{"compound": "Pt5Sn2", "space_group": "P4/mmm", "system": "Pd substituting for Pt (12-fold site), 1 in 20", "method": "r²SCAN", "density of states within about 0.4 eV of the Fermi energy [states/eV per atom]": 0.257}
{"compound": "Au3SnSb2", "space_group": "I4/mmm, #139", "method": "HSE06", "density of states within about 0.4 eV of the Fermi energy [states/eV per atom]": 0.374}
{"compound": "ordered RbGaSe1.5S0.5", "space_group": "P1, #1", "method": "r²SCAN-L", "average volume per atom [A^3/atom]": 31.2}
{"compound": "ZnMoF6", "space_group": "R-3, #148", "method": "r²SCAN+rVV10", "magnetic moment per atom [μB per atom]": 0.25}
{"compound": "Ir6Al2B", "space_group": "Fm-3m, #225", "system": "(111) surface, 13.6 Å film", "method": "rMS-RPBEl", "work function φ [eV]": 5.31}
{"compound": "TaMoS2Se2", "system": "substitutional P impurity at the S site (PS) (next to 2 Mo and 1 Ta) in a sheet, 1 in 12", "method": "HSE06", "remark": "doubtful", "work function φ [eV]": 5.81}
{"compound": "RhPt2", "space_group": "I41/amd, #141", "system": "(001) surface, 17.4 Å film", "method": "HSE06", "calculated band gap Eg [eV]": 0.00}
{"compound": "Zr2TiVC4", "space_group": "R3m", "system": "(11-20) surface, 7.9 Å film", "method": "vdW-DF2", "work function φ [eV]": 4.03}
{"compound": "cadmium diarsenide (CdAs2)", "space_group": "I4122, #98", "system": "substitutional Bi impurity at the Cd site (BiCd), 1 in 8", "method": "AM05", "remark": "doubtful: it includes the strain energy of another functional's geometry", "energy of substitution [eV]": 1.25}
{"compound": "A15 V3Pd", "system": "substitutional Si impurity at the vanadium site (Si_V), 1 in 24", "method": "PBEsol", "density of states within about 0.4 eV of the Fermi energy [states/eV per atom]": 1.231}
{"compound": "La2CuIn7", "space_group": "P4mm, #99", "system": "neutral vacancy on the In sublattice (VIn) (site 3 of 5), 30-atom cell, from the pure elements", "method": "r²SCAN+D3(BJ)", "E_f [eV]": -0.21}
{"compound": "LiAuBr2", "space_group": "R-3m", "method": "PBEsol", "conduction-band effective mass [mₑ]": 0.40}
{"compound": "ordered Cd0.2Zn0.8S0.4Se0.6", "space_group": "R3m, #160", "system": "(11-20) surface, 7.9 Å film", "method": "optB86b-vdW", "VBM depth below vacuum [eV]": 5.96}
{"compound": "ordered Ba0.5Sr0.5Se0.75Te0.25", "space_group": "I4/mmm, #139", "method": "r²SCAN", "bulk modulus B0 [GPa]": 38}
{"compound": "Y4PoTe3", "space_group": "Pm-3m, #221", "method": "PBEsol", "remark": "doubtful: the cell and its end members may not have kept one structure", "energy of mixing ΔE_mix (reference states: YPo and YTe, both in space group Fm-3m) [meV atom⁻¹]": 8.009}
{"compound": "Cu2AgNi3O6", "space_group": "C2/m, #12", "method": "CHGNet 0.3.0 (machine-learned potential)", "average volume per atom [A^3/atom]": 11.3}